crystal, symmetry, functional, result
orthorhombic Bi2Sn2In3, Immm, r2SCAN+rVV10, orbital-resolved DOS at EF for In 5s (eV⁻¹ per In atom) 0.14; orbital-resolved DOS at EF for In 5p (eV⁻¹ per In atom) 0.35; orbital-resolved DOS at EF for Sn 5s (eV⁻¹ per Sn atom) 0.10; orbital-resolved DOS at EF for Sn 5p (eV⁻¹ per Sn atom) 0.46; orbital-resolved DOS at EF for Bi 6s (eV⁻¹ per Bi atom) 0.044; orbital-resolved DOS at EF for Bi 6p (eV⁻¹ per Bi atom) 0.47
ScPdGa4, Cmcm, r²SCAN, orbital-resolved DOS at EF for Sc 3d (eV⁻¹ per Sc atom) 0.53; orbital-resolved DOS at EF for Pd 4d (eV⁻¹ per Pd atom) 0.12; orbital-resolved DOS at EF for Ga 4s (eV⁻¹ per Ga atom) 0.039; orbital-resolved DOS at EF for Ga 4p (eV⁻¹ per Ga atom) 0.16
monoclinic Nb2GaTe4, C2/m, r2SCAN+rVV10, orbital-resolved DOS at EF for Ga 4s (eV⁻¹ per Ga atom) 0.13; orbital-resolved DOS at EF for Ga 4p (eV⁻¹ per Ga atom) 0.088; orbital-resolved DOS at EF for Nb 4d (eV⁻¹ per Nb atom) 0.77; orbital-resolved DOS at EF for Te 5s (eV⁻¹ per Te atom) 0.009; orbital-resolved DOS at EF for Te 5p (eV⁻¹ per Te atom) 0.19
orthorhombic Cu3TeS4, Pmn21, r²SCAN, orbital-resolved DOS at EF for Cu 3d (eV⁻¹ per Cu atom) 0.60; orbital-resolved DOS at EF for Te 5s (eV⁻¹ per Te atom) 0.22; orbital-resolved DOS at EF for Te 5p (eV⁻¹ per Te atom) 0.11; orbital-resolved DOS at EF for S 3p (eV⁻¹ per S atom) 0.79
Mg3Zn2Sn, P4/mmm, r²SCAN, orbital-resolved DOS at EF for Zn 3d (eV⁻¹ per Zn atom) 0.006; orbital-resolved DOS at EF for Sn 5s (eV⁻¹ per Sn atom) 0.067; orbital-resolved DOS at EF for Sn 5p (eV⁻¹ per Sn atom) 0.42
tetragonal AlMgSc2, P4/mmm, r²SCAN, orbital-resolved DOS at EF for Sc 3d (eV⁻¹ per Sc atom) 1.06; orbital-resolved DOS at EF for Al 3p (eV⁻¹ per Al atom) 0.21
monoclinic Zn2GeAs3, Cc, r²SCAN, orbital-resolved DOS at EF for Zn 3d (eV⁻¹ per Zn atom) 0.038; orbital-resolved DOS at EF for Ge 4s (eV⁻¹ per Ge atom) 0.009; orbital-resolved DOS at EF for Ge 4p (eV⁻¹ per Ge atom) 0.060; orbital-resolved DOS at EF for As 4s (eV⁻¹ per As atom) 0.008; orbital-resolved DOS at EF for As 4p (eV⁻¹ per As atom) 0.62
cubic AlW6Ge, Pm-3, r²SCAN, orbital-resolved DOS at EF for W 5d (eV⁻¹ per W atom) 0.52; orbital-resolved DOS at EF for Al 3p (eV⁻¹ per Al atom) 0.11; orbital-resolved DOS at EF for Ge 4s (eV⁻¹ per Ge atom) 0.014; orbital-resolved DOS at EF for Ge 4p (eV⁻¹ per Ge atom) 0.10
tetragonal NiTi5Sb2, I4/mcm, r²SCAN, orbital-resolved DOS at EF for Ti 3d (eV⁻¹ per Ti atom) 1.17; orbital-resolved DOS at EF for Ni 3d (eV⁻¹ per Ni atom) 0.58; orbital-resolved DOS at EF for Sb 5s (eV⁻¹ per Sb atom) 0.010; orbital-resolved DOS at EF for Sb 5p (eV⁻¹ per Sb atom) 0.084
hexagonal CuTmGe, P63/mmc, r²SCAN, orbital-resolved DOS at EF for Tm 5d (eV⁻¹ per Tm atom) 0.48; orbital-resolved DOS at EF for Cu 3d (eV⁻¹ per Cu atom) 0.072; orbital-resolved DOS at EF for Ge 4s (eV⁻¹ per Ge atom) 0.006; orbital-resolved DOS at EF for Ge 4p (eV⁻¹ per Ge atom) 0.13
orthorhombic InTi3C, Cmcm, r²SCAN, orbital-resolved DOS at EF for Ti 3d (eV⁻¹ per Ti atom) 1.05; orbital-resolved DOS at EF for In 5s (eV⁻¹ per In atom) 0.023; orbital-resolved DOS at EF for In 5p (eV⁻¹ per In atom) 0.22; orbital-resolved DOS at EF for C 2p (eV⁻¹ per C atom) 0.055
orthorhombic AgCu3Ca4, Pmm2, r²SCAN, orbital-resolved DOS at EF for Ca 3d (eV⁻¹ per Ca atom) 0.50; orbital-resolved DOS at EF for Cu 3d (eV⁻¹ per Cu atom) 0.055; orbital-resolved DOS at EF for Ag 4d (eV⁻¹ per Ag atom) 0.031
monoclinic BiCuP2O8, P21/m, r2SCAN+U, orbital-resolved DOS at EF for Bi 6s (eV⁻¹ per Bi atom) 0.43; orbital-resolved DOS at EF for Bi 6p (eV⁻¹ per Bi atom) 0.027; orbital-resolved DOS at EF for Cu 3d (eV⁻¹ per Cu atom) 0.023; orbital-resolved DOS at EF for P 3p (eV⁻¹ per P atom) 0.008; orbital-resolved DOS at EF for O 2p (eV⁻¹ per O atom) 0.18
hexagonal IrCa3N3, P63/m, r²SCAN, orbital-resolved DOS at EF for Ca 3d (eV⁻¹ per Ca atom) 0.26; orbital-resolved DOS at EF for Ir 5d (eV⁻¹ per Ir atom) 1.00; orbital-resolved DOS at EF for N 2p (eV⁻¹ per N atom) 0.44
tetragonal PaLaPbO2, I4mm, r²SCAN, orbital-resolved DOS at EF for O 2p (eV⁻¹ per O atom) 0.019
YFe3Co2, P6/mmm, r²SCAN, orbital-resolved DOS at EF for Y 4d (eV⁻¹ per Y atom) 0.50; orbital-resolved DOS at EF for Fe 3d (eV⁻¹ per Fe atom) 0.45; orbital-resolved DOS at EF for Co 3d (eV⁻¹ per Co atom) 0.48
rhombohedral Cr9Ti4, R-3m, r²SCAN, orbital-resolved DOS at EF for Ti 3d (eV⁻¹ per Ti atom) 0.47; orbital-resolved DOS at EF for Cr 3d (eV⁻¹ per Cr atom) 0.56
orthorhombic Al2Mg5Sb6, Pbam, r2SCAN+rVV10, orbital-resolved DOS at EF for Al 3p (eV⁻¹ per Al atom) 0.019; orbital-resolved DOS at EF for Sb 5s (eV⁻¹ per Sb atom) 0.003; orbital-resolved DOS at EF for Sb 5p (eV⁻¹ per Sb atom) 0.10
trigonal Ta2GaAu2Se4, P3m1, r2SCAN+rVV10, orbital-resolved DOS at EF for Au 5d (eV⁻¹ per Au atom) 0.092; orbital-resolved DOS at EF for Ga 4s (eV⁻¹ per Ga atom) 0.12; orbital-resolved DOS at EF for Ga 4p (eV⁻¹ per Ga atom) 0.33; orbital-resolved DOS at EF for Ta 5d (eV⁻¹ per Ta atom) 1.06; orbital-resolved DOS at EF for Se 4p (eV⁻¹ per Se atom) 0.15
tetragonal Rh3TaLa2Ge4, P-4m2, r²SCAN, orbital-resolved DOS at EF for La 5d (eV⁻¹ per La atom) 0.61; orbital-resolved DOS at EF for La 4f (eV⁻¹ per La atom) 0.10; orbital-resolved DOS at EF for Ta 5d (eV⁻¹ per Ta atom) 1.04; orbital-resolved DOS at EF for Rh 4d (eV⁻¹ per Rh atom) 0.66; orbital-resolved DOS at EF for Ge 4s (eV⁻¹ per Ge atom) 0.038; orbital-resolved DOS at EF for Ge 4p (eV⁻¹ per Ge atom) 0.39
trigonal TaTiCAs, P-3m1, r²SCAN, orbital-resolved DOS at EF for Ti 3d (eV⁻¹ per Ti atom) 0.44; orbital-resolved DOS at EF for Ta 5d (eV⁻¹ per Ta atom) 0.18; orbital-resolved DOS at EF for C 2p (eV⁻¹ per C atom) 0.030; orbital-resolved DOS at EF for As 4s (eV⁻¹ per As atom) 0.006; orbital-resolved DOS at EF for As 4p (eV⁻¹ per As atom) 0.060
Rb2Ni2PuS4, C2/m, r²SCAN, orbital-resolved DOS at EF for Ni 3d (eV⁻¹ per Ni atom) 0.59; orbital-resolved DOS at EF for Pu 6d (eV⁻¹ per Pu atom) 0.11; orbital-resolved DOS at EF for Pu 5f (eV⁻¹ per Pu atom) 1.78; orbital-resolved DOS at EF for S 3p (eV⁻¹ per S atom) 0.077
tetragonal InHfSc2C, P4/mmm, r²SCAN, orbital-resolved DOS at EF for Sc 3d (eV⁻¹ per Sc atom) 0.52; orbital-resolved DOS at EF for Hf 5d (eV⁻¹ per Hf atom) 0.75; orbital-resolved DOS at EF for In 5s (eV⁻¹ per In atom) 0.002; orbital-resolved DOS at EF for In 5p (eV⁻¹ per In atom) 0.016; orbital-resolved DOS at EF for C 2p (eV⁻¹ per C atom) 0.051
orthorhombic Al3Fe2Ba, Cmcm, r²SCAN, orbital-resolved DOS at EF for Ba 5d (eV⁻¹ per Ba atom) 0.58; orbital-resolved DOS at EF for Fe 3d (eV⁻¹ per Fe atom) 0.93; orbital-resolved DOS at EF for Al 3p (eV⁻¹ per Al atom) 0.22
orthorhombic CuIr2Ti3, Cmmm, r²SCAN, orbital-resolved DOS at EF for Ti 3d (eV⁻¹ per Ti atom) 0.70; orbital-resolved DOS at EF for Ir 5d (eV⁻¹ per Ir atom) 0.26; orbital-resolved DOS at EF for Cu 3d (eV⁻¹ per Cu atom) 0.049
orthorhombic Re2U, Cmcm, r²SCAN, orbital-resolved DOS at EF for U 6d (eV⁻¹ per U atom) 0.35; orbital-resolved DOS at EF for U 5f (eV⁻¹ per U atom) 1.95; orbital-resolved DOS at EF for Re 5d (eV⁻¹ per Re atom) 0.50
monoclinic NiY2Ge2, C2/m, r²SCAN, orbital-resolved DOS at EF for Y 4d (eV⁻¹ per Y atom) 0.65; orbital-resolved DOS at EF for Ni 3d (eV⁻¹ per Ni atom) 0.54; orbital-resolved DOS at EF for Ge 4s (eV⁻¹ per Ge atom) 0.015; orbital-resolved DOS at EF for Ge 4p (eV⁻¹ per Ge atom) 0.23
MgIn5Sn4, P4/mmm, r²SCAN, orbital-resolved DOS at EF for In 5s (eV⁻¹ per In atom) 0.14; orbital-resolved DOS at EF for In 5p (eV⁻¹ per In atom) 0.32; orbital-resolved DOS at EF for Sn 5s (eV⁻¹ per Sn atom) 0.075; orbital-resolved DOS at EF for Sn 5p (eV⁻¹ per Sn atom) 0.48
monoclinic Y6SeS5, C2/m, r²SCAN, orbital-resolved DOS at EF for Y 4d (eV⁻¹ per Y atom) 0.65; orbital-resolved DOS at EF for Se 4p (eV⁻¹ per Se atom) 0.077; orbital-resolved DOS at EF for S 3p (eV⁻¹ per S atom) 0.065
tetragonal Pt14MnW, P4/mmm, r²SCAN, orbital-resolved DOS at EF for W 5d (eV⁻¹ per W atom) 0.85; orbital-resolved DOS at EF for Mn 3d (eV⁻¹ per Mn atom) 0.28; orbital-resolved DOS at EF for Pt 5d (eV⁻¹ per Pt atom) 0.96
La4Co2Sn, Cc, r²SCAN, orbital-resolved DOS at EF for La 5d (eV⁻¹ per La atom) 0.47; orbital-resolved DOS at EF for La 4f (eV⁻¹ per La atom) 0.051; orbital-resolved DOS at EF for Co 3d (eV⁻¹ per Co atom) 0.36; orbital-resolved DOS at EF for Sn 5s (eV⁻¹ per Sn atom) 0.013; orbital-resolved DOS at EF for Sn 5p (eV⁻¹ per Sn atom) 0.34
monoclinic Bi3La6SbSe2, C2/m, r2SCAN+rVV10, orbital-resolved DOS at EF for Se 4p (eV⁻¹ per Se atom) 0.044